{"formula": "tetragonal Nb₈Pd", "sg": "I4/mmm, tetragonal", "case": "v_Nb⁰ center (14-fold site), 27-atom cell", "xc": "r2SCAN", "remark": "doubtful: the result may have an error that comes from the set-up or the analysis", "mean outward NN displacement Δr around the defect [angstrom]": -0.027}
{"formula": "TiVFeCo", "sg": "F-43m", "case": "neutral V-on-Ti antisite, 32-atom cell", "xc": "r2SCAN", "remark": "doubtful", "mean outward NN displacement Δr around the defect [angstrom]": -0.001, "maximum host-atom displacement [angstrom]": 0.040}
{"formula": "tetragonal Y₂Pd₄Ga₃Ge", "sg": "P4̄m2, tetragonal", "case": "Pd_Ga⁰ center (4-fold site), 30-atom cell", "xc": "r2SCAN", "mean outward NN displacement Δr around the defect [angstrom]": 0.166, "maximum host-atom displacement [angstrom]": 0.207}
{"formula": "WTiO4", "sg": "P21", "case": "neutral Ti vacancy, 24-atom cell", "xc": "r2SCAN", "mean outward NN displacement Δr around the defect [angstrom]": 0.186, "maximum host-atom displacement [angstrom]": 0.334}
{"formula": "hexagonal YPtPdIn", "sg": "P6₃mc, hexagonal", "case": "v_Pt⁰ center, 32-atom cell", "xc": "r2SCAN", "mean outward NN displacement Δr around the defect [angstrom]": -0.003, "maximum host-atom displacement [angstrom]": 0.068}
{"formula": "Ti2TaAl3", "sg": "Cmmm", "case": "neutral Al vacancy (next to 4 Al, 4 Ta and 4 Ti), 36-atom cell", "xc": "r2SCAN", "mean outward NN displacement Δr around the defect [angstrom]": -0.015, "maximum host-atom displacement [angstrom]": 0.095}
{"formula": "monoclinic K₂Mn₃S₄", "sg": "P2/c, monoclinic", "case": "v_S⁰ center (site 2 of 2), 36-atom cell", "xc": "r2SCAN", "remark": "not the ground state", "mean outward NN displacement Δr around the defect [angstrom]": -0.179, "maximum host-atom displacement [angstrom]": 0.380}
{"formula": "rhombohedral Ga₆AsSb₅", "sg": "R3, rhombohedral", "case": "v_Ga⁰ center (site 2 of 4), 24-atom cell", "xc": "r2SCAN", "mean outward NN displacement Δr around the defect [angstrom]": -0.332, "maximum host-atom displacement [angstrom]": 0.336}
{"formula": "tetragonal Zr₂Sn", "sg": "I4/mmm, tetragonal", "case": "v_Sn⁰ center, 27-atom cell", "xc": "r2SCAN", "mean outward NN displacement Δr around the defect [angstrom]": -0.016, "maximum host-atom displacement [angstrom]": 0.213}
{"formula": "tetragonal La₂Pd₃InSn₄", "sg": "P4̄m2, tetragonal", "case": "v_Sn⁰ center (site 2 of 3), 30-atom cell", "xc": "r2SCAN", "mean outward NN displacement Δr around the defect [angstrom]": -0.021, "maximum host-atom displacement [angstrom]": 0.084}
{"formula": "tetragonal Sc₃TiIr₄", "sg": "P4/mmm, tetragonal", "case": "v_Ti⁰ center, 32-atom cell", "xc": "r2SCAN", "mean outward NN displacement Δr around the defect [angstrom]": -0.016, "maximum host-atom displacement [angstrom]": 0.114}
{"formula": "trigonal Sc₉Al₃N₂", "sg": "P3̄m1, trigonal", "case": "v_Sc⁰ center (13-fold site), 28-atom cell", "xc": "r2SCAN", "mean outward NN displacement Δr around the defect [angstrom]": 0.056, "maximum host-atom displacement [angstrom]": 0.161}
{"formula": "Ga2Al2N3As", "sg": "P1", "case": "neutral Al-on-As antisite (next to 1 Al and 3 Ga), 32-atom cell", "xc": "r2SCAN", "mean outward NN displacement Δr around the defect [angstrom]": 0.015, "maximum host-atom displacement [angstrom]": 0.188}
{"formula": "rhombohedral NaRhSe₂", "sg": "R3̄m, rhombohedral", "case": "Rh_Na⁰ center, 28-atom cell", "xc": "r2SCAN", "mean outward NN displacement Δr around the defect [angstrom]": -0.124, "maximum host-atom displacement [angstrom]": 0.155}
{"formula": "rhombohedral CdZn₃S₄", "sg": "R3m, rhombohedral", "case": "v_Zn⁰ center (site 1 of 3), 32-atom cell", "xc": "r2SCAN", "mean outward NN displacement Δr around the defect [angstrom]": -0.030, "maximum host-atom displacement [angstrom]": 0.202}
{"formula": "trigonal W₃VS₄Se₄", "sg": "P3m1, trigonal", "case": "Va_S⁰ center (site 1 of 4), 36-atom cell", "xc": "r2SCAN+D3(BJ)", "mean outward NN displacement Δr around the defect [angstrom]": -0.038, "maximum host-atom displacement [angstrom]": 0.038}
{"formula": "tetragonal Ti₄CuAl", "sg": "P4/mmm, tetragonal", "case": "v_Cu⁰ center, 24-atom cell", "xc": "r2SCAN", "mean outward NN displacement Δr around the defect [angstrom]": -0.045, "maximum host-atom displacement [angstrom]": 0.068}
{"formula": "tetragonal Ag₁₂CuIn₃", "sg": "P4/mmm, tetragonal", "case": "v_In⁰ center (site 1 of 2), 32-atom cell", "xc": "r2SCAN", "mean outward NN displacement Δr around the defect [angstrom]": -0.054, "maximum host-atom displacement [angstrom]": 0.087}
{"formula": "Zr2TiNi4Sb4", "sg": "I-42m", "case": "neutral Ti-on-Ni antisite, 33-atom cell", "xc": "r2SCAN", "mean outward NN displacement Δr around the defect [angstrom]": -0.061, "maximum host-atom displacement [angstrom]": 0.191}
{"formula": "Y6SnP2S3", "sg": "P-1", "case": "neutral S-on-P antisite, 36-atom cell", "xc": "r2SCAN", "mean outward NN displacement Δr around the defect [angstrom]": 0.046, "maximum host-atom displacement [angstrom]": 0.054}
{"formula": "tetragonal LaCuAuGe₂", "sg": "I4̄m2, tetragonal", "case": "v_Cu⁰ center, 25-atom cell", "xc": "r2SCAN", "mean outward NN displacement Δr around the defect [angstrom]": 0.025, "maximum host-atom displacement [angstrom]": 0.042}
{"formula": "hexagonal Fe₇B₃", "sg": "P6₃mc, hexagonal", "case": "v_Fe⁰ center (site 1 of 3), 40-atom cell", "xc": "r2SCAN", "mean outward NN displacement Δr around the defect [angstrom]": -0.106, "maximum host-atom displacement [angstrom]": 0.106}
{"formula": "monoclinic Pt₁₁Al₅", "sg": "P2/m, monoclinic", "case": "v_Al⁰ center (next to 2 Al and 10 Pt), 32-atom cell", "xc": "r2SCAN", "mean outward NN displacement Δr around the defect [angstrom]": -0.018, "maximum host-atom displacement [angstrom]": 0.177}
{"formula": "triclinic GaAl₇Sb₈", "sg": "P1, triclinic", "case": "v_Al⁰ center (site 2 of 7), 48-atom cell", "xc": "r2SCAN", "mean outward NN displacement Δr around the defect [angstrom]": -0.210, "maximum host-atom displacement [angstrom]": 0.263}